DFT results

| Crystal | Symmetry | Case | Theory | Remark | Result | observed |
|---|---|---|---|---|---|---|
| P1 S1 Sb2 Sc4 | P2/m, no. 10 | neutral antisite Sc on the Sb sublattice (site 1 of 2), 32-atom supercell, referenced to the pure elements | hybrid DFT (HSE06) | doubtful: it includes the strain energy of another functional's geometry | formation enthalpy 4.54 eV | - |
| As1 Ca1 O8 P1 Sr2 | R3m, no. 160 | - | DFT (PBEsol) | - | mh* (harmonic average over directions) 2.509 m0; maximum zone-centre phonon frequency ω_max of the modelled cell 1039 1/cm | - |
| Hf2WAl3 | R-3m | - | rev-vdW-DF2 | - | N(E) within ~0.4 eV of EF 0.636 states/eV per atom | - |
| Nb1 Ru6 Ta2 Ti3 | P4mm, no. 99 | - | HSE12 | - | N(E) within ~0.4 eV of EF 0.527 states/eV per atom | - |
| BaY4In5 | P4/mmm | (110) surface, 10.7 Å film | DFT (r2SCAN) | - | γ_surf 0.79 J/m² | - |
| InBiO2 | P63/mmc | (10-10) surface, 14.5 Å film | hybrid DFT (HSE06) | doubtful: it includes the strain energy of another functional's geometry | γ_surf 0.60 J/m² | - |
| LiH3N3C3O3Cl | R3m, no. 160 | - | optB88-vdW | - | calculated widest gap in the density of states around EF 4.755 eV; calculated E_LUMO − E_HOMO 4.755 eV | - |
| (11-20) As1 Cu1 Sr1 surface | P63/mmc, no. 194 | 4.2 Å thick film | r2SCAN+SOC | doubtful: it includes the strain energy of another functional's geometry | γ_surf 0.90 J/m² | - |
| As2 Cu1 Zr6 | P-62m, no. 189 | - | TM | doubtful: it includes the strain energy of another functional's geometry | E_f -0.74 eV per atom | - |
| (100) Ga1 Ni2 Y2 surface | Immm, no. 71 | 4.1 Å thick film | DFT (PBEsol) | - | electron work function 3.44 eV | - |
| Al2 Co3 Nb1 | P4/mmm, no. 123 | Cd atom occupying an Al lattice site, substitution level 1/8 | DFT (PBEsol) | - | N(E) within ~0.4 eV of EF 0.715 states/eV per atom | - |
| Bi1 Lu2 O2 | I4/mmm, no. 139 | - | hybrid DFT (HSE06) | - | calculated electronic band gap 0.00 eV | band gap 0 eV (ThCr2Si2 type, a metal, no gap) |
| Zn3N2 | Ia-3 | Li substituting for Zn, 1 in 24 | vdW-DF-cx | doubtful: it includes the strain energy of another functional's geometry | substitution energy -0.50 eV | - |
| Ni1 Pd2 | C2/m, no. 12 | - | DFT (PBEsol) | without LO-TO splitting | highest Γ-point phonon frequency 254 1/cm | - |
| (11-20) Mo4 Nb2 W3 surface | P-3m1, no. 164 | 6.7 Å thick film | HSEsol | - | electron work function 4.85 eV | - |
| Au2 Ti1 | I4/mmm, no. 139 | Fe atom occupying a Ti lattice site, substitution level 1/9 | DFT (r2SCAN) | doubtful | net spin magnetization integrated over the cell 7.186 μ_B | - |